Ag3Au5S4 [R-3m], (10-11) slab by DFT (r2SCAN) -> surface energy 0.38 J/m²
Ga6ON5 [R3m], (11-20) surface by DFT (r2SCAN) -> surface energy 1.74 J/m²